{"compound": "orthorhombic Sn2Zn2Au", "space_group": "Ccc2, No. 37", "system": "+1.5% axial strain along [010] at fixed cross-section", "method": "DFT-PBE", "remark": "doubtful", "E_strain [meV/atom]": 1.101}
{"compound": "monoclinic SnTaSe4", "space_group": "P2/m, No. 10", "system": "+3% [001] uniaxial strain", "method": "DFT-r2SCAN", "remark": "doubtful: it includes the strain energy of another functional's geometry", "E_strain [meV/atom]": 7.695}
{"compound": "Na3Cl2Br", "space_group": "I4/mmm", "system": "+2% biaxial strain in the (110) plane", "method": "SevenNet-0 (machine-learned potential)", "E_strain [meV/atom]": 2.692, "average in-plane normal stress (+ tensile, − compressive) [GPa]": 0.835}
{"compound": "hexagonal RhFeGe", "space_group": "P-62m, No. 189", "system": "shear strain of +2.25% between the [11-20] and [1-100] directions", "method": "PET-OMat-S (machine-learned potential)", "E_strain [meV/atom]": 1.026, "shearing stress [GPa]": 1.025}
{"compound": "rhombohedral GaInSe2", "space_group": "R3m, No. 160", "system": "+1.2% [11-20] uniaxial strain", "method": "DFT (LDA)", "E_strain [meV/atom]": 0.828, "uniaxial stress (tension positive) [GPa]": 0.844}
{"compound": "trigonal ZrCdCSe", "space_group": "P3m1, No. 156", "system": "+2% [0001] uniaxial strain", "method": "DFT-r2SCAN", "E_strain [meV/atom]": 1.560, "uniaxial stress (tension positive) [GPa]": 1.037}
{"compound": "trigonal SnSi3C2Ge2", "space_group": "P3m1, No. 156", "system": "biaxial ε∥ = +2%, (0001) plane", "method": "PET-MAD-S 1.6 (machine-learned potential)", "E_strain [meV/atom]": 9.205, "average in-plane normal stress (+ tensile, − compressive) [GPa]": 4.249}
{"compound": "monoclinic In3AlN4", "space_group": "Cm, No. 8", "system": "biaxial ε∥ = -1.5%, (010) plane", "method": "DFT (LDA)", "E_strain [meV/atom]": 5.475, "average in-plane normal stress (+ tensile, − compressive) [GPa]": -4.066}
{"compound": "Mo2SSe3", "system": "sheet, +3.2% uniaxial strain along a shortest lattice vector", "method": "DFT (LDA)", "E_strain [meV/atom]": 10.64, "uniaxial membrane stress (negative in compression) [N/m]": 3.401}
{"compound": "hexagonal NbNaSe2", "space_group": "P63/mmc, No. 194", "system": "biaxial ε∥ = -1.2%, (0001) plane", "method": "DFT-PBEsol", "E_strain [meV/atom]": 3.180, "average in-plane normal stress (+ tensile, − compressive) [GPa]": -1.952}
{"compound": "CaSn3Se2S2", "space_group": "P4/mmm", "system": "+1% biaxial strain in the (001) plane", "method": "PET-OMAD-S (machine-learned potential)", "E_strain [meV/atom]": 2.049, "average in-plane normal stress (+ tensile, − compressive) [GPa]": 1.290}
{"compound": "monoclinic Pt4NaKSe3S3", "space_group": "Cm, No. 8", "system": "biaxial ε∥ = +1.6%, (001) plane", "method": "PET-OMAD-S+D3(BJ) (machine-learned potential)", "E_strain [meV/atom]": 3.021, "average in-plane normal stress (+ tensile, − compressive) [GPa]": 1.484}
{"compound": "InN", "system": "biaxial ε∥ = +1.5%, (0001) plane", "method": "GFN1-xTB (tight binding)", "E_strain [meV/atom]": 3.198, "average in-plane normal stress (+ tensile, − compressive) [GPa]": 1.938}
{"compound": "monoclinic AlNbO4", "space_group": "C2/m", "system": "-2.4% uniaxial strain along [100]", "method": "revPBE", "E_strain [meV/atom]": 4.493, "uniaxial stress (tension positive) [GPa]": -5.027}
{"compound": "trigonal SnTiSe4", "space_group": "P-3m1, No. 164", "system": "+1.5% biaxial strain parallel to (0001), zero out-of-plane strain", "method": "PBE+D3(BJ)", "E_strain [meV/atom]": 3.646, "average in-plane normal stress (+ tensile, − compressive) [GPa]": 1.944}
{"compound": "MgZn3O4", "space_group": "Pm", "system": "+1.5% biaxial strain in the (010) plane, other dimensions held", "method": "PET-OMAD-S (machine-learned potential)", "E_strain [meV/atom]": 4.923, "average in-plane normal stress (+ tensile, − compressive) [GPa]": 4.336}